## KCa(NH2)3 in #14, (001) slab, top layer H, then NH (out of NH3), 2 H (out of NH3), N and K, from the bulk band edges
HSE06 hybrid DFT results
CBM depth below vacuum: 1.4 eV

## ScTiNi2Sn2 in #160, (0001) slab, top layer Sn, then Ni and, on the other side, top layer Sc, then Ni
r2SCAN meta-GGA results
averaged surface energy E_surf: 1.47 J/m^2
tensile surface stress averaged over both faces and all in-plane directions: 0.0 N/m

## Fe5Ni7 in #12, (001) slab, top layer Fe2Ni, then FeNi2
r2SCAN meta-GGA results
work function: 4.6 eV

## bismuth diselenide (BiSe2) in #12
r2SCAN+rVV10 results
volume per atom: 28 A^3/atom

## BaMgAsF in #129, substitutional O impurity at the As site (O(As)), Δμ at the growth limit of lowest defect ΔHf
r2SCAN with HSE06 band edges results
defect formation energy with EF halfway between the VBM and CBM: 1.01 eV

## Ca2SiB2O7 in #113, substitutional La impurity at the Ca site (La(Ca)), Δμ at the growth limit of lowest defect ΔHf
r2SCAN with HSE06 band edges results
defect formation energy of the +1 charge state for EF at the valence band edge: -3.30 eV
defect formation energy of the 0 charge state for EF at the valence band edge: 3.19 eV
defect formation energy of the -1 charge state for EF at the valence band edge: 9.06 eV
defect formation energy of the -2 charge state for EF at the valence band edge: 16.16 eV
defect formation energy of the -3 charge state for EF at the valence band edge: 22.75 eV

## eringaite (calcium scandium silicate), neutral vacant O site (Vac(O)), oxygen chemical potential at its upper limit
r2SCAN meta-GGA results
defect formation energy: 6.5 eV

## FeIBr5 in #15
r2SCAN+U+rVV10 results
density of states at the Fermi level with spin-orbit coupling: 0.23 per eV per atom